Calculated properties

## SrAgCu in I-4m2, Pt substituting for Cu, 1 in 10
PBEsol results
substitution energy: -1.1 eV

## Zr$_5$P$_2$Se$_4$ in #12, Sc substituting for Zr (Sc$_\text{Zr}$) (site 1 of 3), 1/15 substitution
rev-vdW-DF2 results
remark: doubtful: it includes the strain energy of another functional's geometry
substitution energy: -0.6 eV

## AlIn$_5$N$_4$As$_2$ in #156, neutral N monovacancy (V$_\text{N}$) (site 1 of 4), 36-atom supercell, elemental reference states
PBEsol results
E$_{form}$: 0.5 eV

## zinc hafnium oxide Zn$_2$HfO$_4$ in #55, (010) facet, 9.6 Å thick film
r²SCAN+rVV10 results
E$_{vac}$ − E$_{VBM}$: 6.2 eV

## cadmium zinc telluride CdZn$_6$Te$_7$ in #160, neutral Te monovacancy (V$_\text{Te}$) (site 3 of 7), 42-atom supercell, elemental reference states
HSE06 results
remark: doubtful: it includes the strain energy of another functional's geometry
E$_{form}$: 3.4 eV

## intermetallic Sc$_3$Ru$_2$Pt in #164
LDA results
DOS near E$_F$ (about ±0.4 eV): 0.435 states/eV per atom

## La2Fe3 in P-3m1, (10-10) surface, 7.0 Å film
PBEsol results
workfunction: 3.2 eV

## intermetallic HfGaAl in #129, (100) facet, 9.6 Å thick film
OFR2 results
DOS near E$_F$ (about ±0.2 eV): 0.585 states/eV per atom

## intermetallic CaY$_2$Pd in #123
PBEsol results
DOS near E$_F$ (about ±0.4 eV): 1.164 states/eV per atom

## yttrium scandium nitride YSc$_2$N$_3$ in #129, (100) facet, 9.8 Å thick film
PBEsol results
E$_{surf}$: 2.4 J m⁻²

## calcium silver sulfide CaAg$_2$S$_2$ in #164, (11$\bar{2}$0) facet, 10.3 Å thick film
r²SCAN+SOC results
remark: doubtful: it includes the strain energy of another functional's geometry
E$_{surf}$: 0.7 J m⁻²

## Cr5B2Ge in I4/mcm, neutral B vacancy, 32-atom cell
MS-B86bl results
DOS near E$_F$ (about ±0.4 eV): 0.936 states/eV per atom

## FeIr2Pd in R-3m, (11-20) surface, 8.1 Å film
HSE06 results
magnetization M: 1.0 μ_B/atom

## strontium nickel germanide SrNiGe$_2$ in #166, (11$\bar{2}$0) facet, 8.0 Å thick film
r²SCAN+rVV10 results
theoretical band-gap energy: 0.0 eV

## nickel vanadium sulfide NiV$_2$S$_4$ in #12, (010) facet, 7.9 Å thick film
r2SCAN results
avg. NN distance r$_{NN}$: 2.234 angstrom
film thickness (nucleus to nucleus): 7.009 angstrom
smallest interatomic separation: 2.152 angstrom

## strontium iron gold oxide Sr$_2$FeAuO$_6$ in #148, Ca substituting for Sr (Ca$_\text{Sr}$), 1/6 substitution
PBEsol results
remark: not the ground state; doubtful
substitution energy: 0.1 eV

## intermetallic Fe$_4$PtPd in #216
r2SCAN results
DOS near E$_F$ (about ±0.4 eV): 0.484 states/eV per atom
DOS spin polarization near E$_F$: -50.00 %
isotropic shear modulus μ (Hill approximation): 88.45 GPa
E$_{Hill}$: 229.2 GPa
elastic tensor component C$_{11}$: 266.0 GPa
elastic tensor component C$_{12}$: 147.3 GPa

## CsTe$_2$O$_6$ in #227, neutral interstitial H atom (H$_\text{i}$), 36-atom supercell, elemental reference states
TM results
remark: doubtful: it includes the strain energy of another functional's geometry
E$_{form}$: 0.1 eV

## CdZn4Se4Te in C2
PBEsol results
remark: doubtful
directionally averaged hole effective mass (harmonic mean): 0.527 m_0

## Li2Cd2PSb in R3m, neutral Li-on-Cd antisite (next to 6 Li, 3 P and 1 Sb), 24-atom cell, from the pure elements
PBEsol+D3 results
remark: doubtful: it includes the strain energy of another functional's geometry
E$_{form}$: -0.5 eV

## potassium thallium oxide KTlO$_2$ in #166, Ga substituting for Tl (Ga$_\text{Tl}$), 1/13 substitution
r²SCAN+D4 results
remark: doubtful: it includes the strain energy of another functional's geometry
substitution energy: -2.4 eV

## weissbergite (thallium antimony sulfide) in #2, P substituting for S (P$_\text{S}$) (site 4 of 4), 1/16 substitution
r2SCAN results
remark: doubtful: it includes the strain energy of another functional's geometry
substitution energy: 2.2 eV

## intermetallic BaMg$_5$Pt$_2$ in #71, (010) facet, 8.2 Å thick film
PBEsol results
workfunction: 3.3 eV

## IrSrBN in #129, (100) facet, 16.9 Å thick film
PBEsol results
DOS near E$_F$ (about ±0.2 eV): 0.494 states/eV per atom

## intermetallic Sr$_2$CaMg$_3$ in #123, (110) facet, 5.7 Å thick film
HSE06 results
theoretical band-gap energy: 0.0 eV

## intermetallic Hf$_2$Ti$_2$Al$_3$ in #65, neutral Hf monovacancy (V$_\text{Hf}$), 28-atom simulation cell
HSE06 results
DOS near E$_F$ (about ±0.4 eV): 0.506 states/eV per atom

## Sc4ZrRu5 in P4/mmm
LDA results
remark: doubtful: it includes the strain energy of another functional's geometry
E$_{form}$: -0.5 eV per atom

## intermetallic Ca$_3$Mg$_4$ in #176
PET-OMat-S (machine-learned potential) results
volume: 30 A^3/atom

## zirconium titanium carbide Zr$_2$TiC in #187, P substituting for C (P$_\text{C}$), 1/8 substitution
SevenNet-l3i5 (machine-learned potential) results
substitution energy: -0.2 eV

## rocksalt gadolinium phosphide
PBEsol results
DOS near E$_F$ (about ±0.2 eV): 0.112 states/eV per atom
DOS spin polarization near E$_F$: 37.63 %
largest local spin magnetic moment μ$_{spin}$: 6.799 μB

## intermetallic TaNbCo$_2$ in #11, (010) facet, 7.8 Å thick film
PBEsol results
theoretical band-gap energy: 0.0 eV

## Ba2PtSi in Amm2, (010) surface, 10.1 Å film
PBEsol results
theoretical band-gap energy: 0.0 eV